Computed values

formula & symmetry & case & functional & remark & result \\
\hline
monoclinic HfO$_{2}$ & P2$_{1}$/c & lithium interstitial next to yttrium on the hafnium site, charge -1, spin 1/2, about C1 symmetry, nucleus: Hf with 7 O at 2.05 to 2.26 Å, 5.62 Å from the atom with the most spin & HSE06 & hardly checked against measurements for such a metal; this charge is never the stable one; the orbital term is left out, and may be large; the isotropic part lacks core polarization & isotropic hyperfine coupling constant of ¹⁷⁷Hf 17.6 MHz; ¹⁷⁷Hf dipolar HFC A$_{dip}$ (A∥ = A$_{iso}$ + 2A_dip) -0.44 MHz \\
cubic Y$_{2}$O$_{3}$ & - & titanium on the yttrium site, charge +2, spin 1/2, on the Y site with 6 O at a mean 2.28 Å, about C1 symmetry, nucleus: O with 4 Y at 2.21 to 2.38 Å, 2.75 Å from the atom with the most spin & DD-PBE0 on HSE06 geometries & - & Fermi contact hyperfine coupling a$_{iso}$ of ¹⁷O -14.8 MHz; ¹⁷O dipolar hyperfine coupling T (A∥ = a$_{iso}$ + 2T) -13.1 MHz; local spin population from Voronoi analysis 0.074 electrons \\
layered hexagonal (held flat) Al0.67Sc0.33N with C on 4.17% of the anion sites and O on 4.17% of the anion sites & - & stress-free, Al$_{32}$Sc$_{16}$C$_{2}$N$_{44}$O$_{2}$ SQS supercell, one configuration & HSE06 on r2SCAN+rVV10 geometries & this method missed its lab check & calculated bandgap (counting any defect levels) 2.34 eV \\
quartz-type GeO$_{2}$ & - & lithium on the germanium site & DD-RSH-CAM & a further charge may be stable & most positive stable charge state 3 e; lowest stable charge state -3 e \\
hydroxylated anatase TiO$_{2}$(001) surface (4.7 terminal OH/nm²) & - & O atom (in C4H8O; bonded to C, and to Ti of the surface; accepting an H bond from O) of reacted butanal (turned into C4H9O2 (with OH from the slab, on Ti)), at a coverage of 0.78/nm² & PBEsol ΔSCF on r2SCAN+rVV10 geometries & not checked against measurements; the real surface's full reconstruction is left out; other products may be lower & core-level O 1s binding-energy shift (relative to O bonded to C in gaseous butanal) -1.38 eV \\
amorphous In-Ga-Zn oxide (In:Ga:Zn = 1:2:1) & - & Ga atom (with a share of the trapped electrons; neighbours O at 1.92, 1.92 and 1.99 Å; nearest metal In at 2.72 Å; 2.61 Å from the defect) at interstitial H (charge -1; as a hydroxyl; nearest metals Ga at 2.3 Å, Ga at 2.4 Å, In at 2.5 Å, Ga at 2.6 Å and In at 2.9 Å) & r2SCAN ΔSCF & not checked against measurements; a learned potential made the glass; metals trap two of the electrons, and in HSE06 such forms are almost never as stable as charge +1; includes a lasting rearrangement of the glass; without the cell's charged background, about 0.2 eV higher per unit of positive charge & ΔBE(Ga 2p) relative to the Ga mean in the defect-free film -0.03 eV \\
dissociation of Al(CH$_{3}$CH(CH$_{2}$)CH$_{3}$)F* into Al(CH$_{3}$CH(CH$_{2}$)CH$_{3}$)* and F* on Al/Ru-terminated RuAl(110) & - & - & harmonic transition-state theory on optB88-vdW//rev-vdW-DF2 & the same calculation in rev-vdW-DF2 missed its lab check on barriers & 200 °C forward rate constant, log10(k/s⁻¹) 8.6; 300 °C forward rate constant, log10(k/s⁻¹) 9.6; 400 °C forward rate constant, log10(k/s⁻¹) 10.3; log10 of the site-normalized backward rate constant in s⁻¹ at unit coverages, 300 °C 13.1 \\
reaction Mo(CH2CHCH2)Cp(CO)2* → MoCp(CO)2* + CH2CHCH2* on Mo(110) precovered with 4.6 NH per nm² & - & periodic surface cell of 1.75 square nanometres & harmonic transition-state theory on RPBE//rev-vdW-DF2 & the barrier may be too high, as the path starts above the reactants' lowest state; the saddle has no imaginary mode on a rigid slab; may be too fast, as any rise to the separated fragments isn't counted & 200 °C forward rate constant, log10(k/s⁻¹) 7.8; 300 °C forward rate constant, log10(k/s⁻¹) 8.6; 400 °C forward rate constant, log10(k/s⁻¹) 9.2; log10 of the reactive sticking coefficient at 300 °C, neglecting site blocking by the layer 0.0 \\
a-InGaZnO (In:Ga:Zn = 2:1:3) & - & O atom (of a hydroxyl; neighbours Ga at 1.90 Å (which has 4 O), In at 2.61 Å (6 O); H at 0.984 Å; 0.98 Å from the defect) at interstitial H (charge +1; as a hydroxyl; nearest metals Ga at 2.4 Å, In at 2.6 Å, In at 2.7 Å, In at 2.8 Å and In at 3.1 Å), 1 eV line broadening, absolute energy scale set by the measured peak of ZnO & r2SCAN with half a core hole & not checked against measurements; a learned potential made the glass & σ$_{peak}$ (O K-edge absorption, 1st of 2 peaks) 1.60 Mb; O K-edge XAS peak cross-section (peak 2 of 2) 0.43 Mb \\
zircon-type ZrSiO$_{4}$ & - & phosphorus on the silicon site next to nitrogen on the oxygen site, most stable configuration of each charge state & r2SCAN & not checked against measurements & defect relaxation volume for q = 0 -0.4 Å^3; strain derivative of the formation energy in charge state 0 under tensile biaxial strain in the (001) plane -24 meV/%; strain sensitivity of the defect formation energy under [100] uniaxial tensile stress, signed minimum over orientations (q = 0) -16 meV/%; strain derivative of the defect formation energy for uniaxial stress along [100] (tensile strain positive), charge state 0, maximum over defect orientations -7 meV/% \\
aqueous conversion of [Zr(C4H2O4)(OH)2(H2O)2] (distorted octahedral, singlet, ligand bound by 2 carboxyl O) to [Zr(C4H3O4)(OH)3(H2O)2] (octahedral, singlet, ligand bound by 1 carboxyl O, protonated at carboxyl O) & - & balanced by liquid water; ligand, in any protonation state: maleate & LC-ωPBE-D3(BJ)/SMD//B3LYP-D4 with no outer waters & not checked against measurements & standard Gibbs free energy change at 25 °C 9.6 kJ/mol \\
SiC & F-43m & interstitial F at the perfect screw dislocation, Burgers vector 1/2⟨110⟩, line along ⟨110⟩, core structure: glide set, reconstructed with a double period, one defect per 12.3 Å of line & HSE06 on r2SCAN geometries & the same calculation in r2SCAN missed its lab check in Si & defect–dislocation interaction energy, attraction counted as positive, Fermi energy 0.49 eV above the valence band edge 6.11 eV; defect–dislocation interaction energy, attraction counted as positive, Fermi energy 2.23 eV above the valence band edge 3.96 eV \\
amorphous indium-gallium oxide (2:1 In:Ga) & - & O atom (of a hydroxyl; neighbours Ga at 1.94 Å (which has 5 O), In at 2.26 Å (4 O), In at 2.50 Å (6 O); H at 0.983 Å; 0.98 Å from the defect) at interstitial H (charge -1; as a hydroxyl; nearest metals Ga at 2.5 Å, In at 2.7 Å, In at 2.8 Å, In at 3.0 Å and In at 3.1 Å) & HSE06 ΔSCF on r2SCAN geometries & a learned potential made the glass; it may ionize in a larger cell; metals trap two of the electrons, and in HSE06 such forms are almost never as stable as charge +1; includes a lasting rearrangement of the glass; without the cell's charged background, about 0.2 eV higher per unit of positive charge & ΔBE(O 1s) relative to the O mean in the defect-free film 0.76 eV \\
InGaZnO4 & P2/m & W on In's site next to interstitial O, with its cations ordered, on the In site with 6 O neighbours at a mean 2.19 Å, net spin 1 μB at charge +2 and 0 μB at charge +1, in a metastable form at charge +1 & HSE06 + one-dimensional multiphonon theory & one charge is never the lowest (negative U); other routes probably dominate; such values missed their lab check badly, and real capture can be far faster & direct nonradiative multiphonon electron capture cross section at T = 300 K, initial charge state +2 2.6e-16 cm²; direct nonradiative multiphonon electron capture cross section at T = 150 K, initial charge state +2 2.7e-16 cm²; direct nonradiative multiphonon electron capture cross section at T = 450 K, initial charge state +2 2.4e-16 cm²; direct multiphonon rate coefficient for electron capture at T = 300 K into the defect with initial charge q = +2 6e-09 cm³/s; E$_{a}$ of the electron capture cross section around 300 K, defect initially in charge state +2 0.00 eV; direct multiphonon-emission cross section for valence-band hole capture at 300 K, q = +1 7.3e-20 cm² \\
hydroxylated α-cristobalite SiO$_{2}$(101) (single silanols, 4.9 OH/nm²) & - & reaction O-H* + LaCp3 → O-La(C5H5)2* + CpH (first ligand exchange), computational cell spanning 1.63 nm^2 & r2SCAN+rVV10 & this method missed its lab check on barriers; the path ends above the lowest product, and the step's own rise may be far lower & overall E$_{a}$ (max. rise from any state to a later state, incl. desorption) 1.32 eV \\
Co(CO)$_{3}$(NO)* dissociation to Co(CO)$_{2}$(NO)* + CO* on Co-precovered CoAl(110) (Al/Co termination, 17.6 Co adatoms nm⁻²) & - & periodic surface cell of 0.91 square nanometres & harmonic transition-state theory on RPBE//rev-vdW-DF2 & may include the slab's own magnetism; only an estimate, as no saddle converged; may be too fast, as any rise to the separated fragments isn't counted; further bonds break past the saddle & log10 of the fraction of gas-phase collisions with the surface that lead to reaction at 300 °C -0.7 \\
intermetallic Mo$_{3}$Al & Pm$\bar{3}$n & indium diffusion by exchange with a vacancy, on the Mo sublattice, in a pair with one Mo vacancy & optB86b-vdW on r2SCAN geometries & the same calculation in r2SCAN missed its lab check; an upper bound & extrinsic diffusion activation energy (fixed vacancy concentration) 2.33 eV \\
clean Si(100)-p(2×2) asymmetric-dimer surface after addition of 13.5 F/nm² & - & one impact of a neutral 75 eV Ar atom, incident along the surface normal, impact point 0.1 Å from the centre of the widest gap among the topmost atoms, path 1.44 Å from F at 0.5 Å below the top and 0.89 Å from Si at 3.5 Å below the top, substrate at 0 K, depths relative to the highest host atom, positive downward & r2SCAN molecular dynamics & one trajectory, not a mean & distance from the projectile to the nearest atom at 0.7 fs 3.25 angstrom; distance from the projectile to the nearest atom at 4.1 fs 2.89 angstrom; distance from the projectile to the nearest atom at 7.5 fs 2.65 angstrom; distance from the projectile to the nearest atom at 10.9 fs 2.14 angstrom; distance from the projectile to the nearest atom at 14.4 fs 1.76 angstrom; distance from the projectile to the nearest atom at 17.9 fs 1.66 angstrom \\
intermediate species in Ti–O bond rupture via HF attack on Ti(OH)F$_{2}$-OTi(OH)$_{3}$ (a molecular model of TiO$_{2}$) in aqueous medium & - & 3 further explicit waters, etchant at 1 mol/L, a path on which the metal first binds the new group; at this point: with the bond whole and a new group other than water on the metal & ωB97M-V/SMD//B3LYP-D4 & - & Wiberg bond order between the central Ti and the leaving O 1.3; q$_{IAO}$(central Ti) 1.55 e; net atomic charge of the leaving O from IAO population analysis -0.70 e \\
the aqueous cleavage of the Si-Si bond of SiH(SiH3)F-SiH3 (a cluster model of silicon) by water (helped by H3PO4) & - & 3 further explicit waters, etchant at 1 mol/L, associative path & ωB97M-V/SMD//B3LYP-D4 & this method missed its lab check & ΔE$_{el}$(separated reactants → product complex) -121.1 kJ/mol \\
beta-Ga2O3 & C2/m & F on O's site next to Fe on Ga's site, charge +1, spin 5/2, on the O site with 3 Ga at a mean 1.91 Å and the Ga site with 6 O at a mean 2.00 Å, about C1 symmetry, nucleus: F with 2 Ga at 1.92 to 2.20 Å and 1 Fe at 2.19 Å, part of the defect, 2.19 Å from the atom with the most spin & HSE06 & in a test radical the isotropic part was over 25% off the all-electron value & ¹⁹F isotropic hyperfine interaction A$_{iso}$ 46.9 MHz; axial component b of the fluorine-19 hyperfine interaction (A∥ = a$_{iso}$ + 2b) 15.1 MHz \\
scandium replacing one titanium atom 2.8 Å below the C54 TiSi$_{2}$(131) surface terminated by silicon and titanium & - & crystal axes a, b, c in order of increasing length & RPBE on rescaled rev-vdW-DF2 geometries & the same calculation in rev-vdW-DF2 missed its lab check on pure metals & E$_{sub}$ (Sc replacing Ti, solid Sc and Ti as references) 0.75 eV; ΔE$_{seg}$ (this site minus the equivalent site at 4.6 Å depth) 0.00 eV \\
Mg-doped rocksalt ZnS with 25% of the cation sites substituted & - & stress-free, Zn$_{36}$Mg$_{12}$S$_{48}$ SQS supercell, one configuration & r2SCAN+rVV10 & - & volume per cation 32.88 Å^3 \\
Ta & P4$_{2}$/mnm & iron diffusing interstitially & optB86b-vdW on r2SCAN geometries & the same calculation in r2SCAN missed its lab check & highest saddle-point energy relative to the substitutional solute 2.69 eV \\